First-principles data

reaction Ti(N(CH3)2)2Cl2(g) + 8 SiH2I2(g) → TiSi2(s) + 4 SiI4(g) + 2 CH3NCH2(g) + 2 SiH3Cl(g) + 6 H2(g); ωB97M-V with measured sublimation enthalpies and rev-vdW-DF2's formation energy of the solid (remark: this method missed its lab check); ΔH_rxn(298 K): 1.73 eV
reaction Co(Me-amd)2(g) + 5/7 Si2H6(g) → Co(s) + 10/7 [CH3][N]1[SiH]2[N]([CH3])[C]12[CH3](g) + 8/7 CH2NH(g) + 8/7 CH4(g), Me-amd: N,N'-dimethylacetamidinate; ωB97M-V with measured sublimation enthalpies (remark: this method missed its lab check); ΔH_rxn(298 K): -0.26 eV
the reaction ScBr3(g) + 5/2 SiH3Cl(g) → ScSi(s) + 3/2 SiBr2(g) + 5/2 H2(g) + 5/2 HCl(g); CCSD(T) with measured sublimation enthalpies and rev-vdW-DF2's formation energy of the solid; ΔH_rxn(298 K): 4.20 eV
reaction WH2Cp2(g) + 26 O3(g) → W(s) + 10 CO2(g) + 26 O2(g) + 6 H2O(g); ωB97M(2) with measured sublimation enthalpies (remark: the same calculation in ωB97M-V missed its lab check); ΔH_rxn(298 K): -105.24 eV
reaction Cu(P(CH3)3)Cp(g) + 1/6 (CH3)3CNH2(g) → Cu(s) + CpH(g) + P(CH3)3(g) + 1/6 CH3CCH(g) + 1/6 HCN(g); CCSD(T) with measured sublimation enthalpies; ΔH_rxn(298 K): 1.02 eV